We ran PBEsol on GaIn₂SeTe₂ (P3̄m1) and found that its room-temperature resistivity is 24 uOhm cm.
We ran PBEsol on AgNiY (Imma) and found that its lowest q = 0 optical phonon frequency ν_opt (minus sign if imaginary) is -29.50 cm^-1.
When ZrTiTe4 (C2/m) (at 2 GPa) is calculated with r2SCAN+D3(BJ) (remark: without LO-TO splitting), the maximum zone-center phonon frequency (no LO-TO splitting) is 261 cm^-1.
We ran PET-OMat-S+D3(BJ) (machine-learned potential) on Al₃As₃S₂SeSi₃ (P31m) and found that its cell volume per atom is 22 Å³/atom.
We ran r2SCAN+D3(BJ) on HITeZr (R3m) and found that its lowest q = 0 optical phonon frequency ν_opt (minus sign if imaginary) is 92.62 cm^-1.
When CGa₂Ti₆ (P4/mmm) (+2% uniaxial strain along [001], other dimensions held) is calculated with PBEsol, the density of states N(E) averaged over approximately EF ± 0.2 eV is 1.033 states/eV per atom, the elastic strain energy is 3.660 meV per atom and the axial stress under uniaxial loading (tensile positive) is 3.813 GPa.
When ordered Ga₀.₇₅Al₀.₂₅P (P4̄m2) is calculated with r2SCAN (remark: without LO-TO splitting), the maximum zone-center phonon frequency (no LO-TO splitting) is 460 cm^-1.
When As₂Li₂RbSc (P3̄m1) is calculated with LDA, the directional harmonic mean hole mass ⟨1/mh*⟩⁻¹ is 0.201 m_0, the Voigt–Reuss–Hill shear modulus is 28.42 GPa, the E_VRH is 69.81 GPa, the second-order elastic constant C11 is 95.31 GPa and the second-order elastic constant C12 is 17.62 GPa.
When AsGa₄N₃ (P3m1) (-1.5% biaxial strain in the (10-10) plane) is calculated with PBEsol, the cell volume per atom is 14 Å³/atom.
We ran r2SCAN on Pb₃S₆Sn₂Zn (C2/m) and found that its directional harmonic mean hole mass ⟨1/mh*⟩⁻¹ is 0.157 m_0.
We ran LDA on SnY₂Zn₆ (P3̄m1) and found that its density of states N(E) averaged over approximately EF ± 0.2 eV is 0.626 states/eV per atom.
When RhCu2Ag2 (C2/m) is calculated with HSE12s, the density of states N(E) averaged over approximately EF ± 0.4 eV is 0.287 states/eV per atom and the highest Gamma-point phonon wavenumber of the calculated cell is 192.7 cm^-1.
We ran r2SCAN on AgCs₂I (P4/mmm) (remark: doubtful) and found that its electron effective mass is 0.44 m_0.
We ran PBEsol on AgPt₆Sb (Fm3̄m) (on the lattice of Pt6CuSb) (remark: without LO-TO splitting) and found that its maximum zone-center phonon frequency (no LO-TO splitting) is 216 cm^-1.
Experiment gives Ti (P63/mmc) a C33 of 180.7 GPa (hcp, single crystal, 298 K), a C44 of 46.7 GPa (hcp, single crystal, 298 K), a Poisson's ratio of 0.32 (commercially pure), a longitudinal speed of sound of 6.16 km/s, a transverse speed of sound of 3182 m/s (293 K) and a Debye temperature of 415 K (α, A3). We ran r2SCAN on alpha-Ti (P63/mmc) and found that its second-order elastic constant C33 is 197.7 GPa, its second-order elastic constant C44 is 51.81 GPa, its νH is 0.306, its longitudinal acoustic velocity (polycrystalline average) is 6.386 km/s, its S-wave velocity of the polycrystalline material is 3.376 km/s and its Debye characteristic temperature from elastic data is 434.4 K.
When Ag₂CdS₄Si (Pmn2₁) (-2.4% biaxial strain in the (010) plane) is calculated with MACE-MPA-0+D3(BJ) (machine-learned potential), the elastic strain energy is 4.170 meV per atom and the average in-plane normal stress (+ tensile, − compressive) is -1.242 GPa.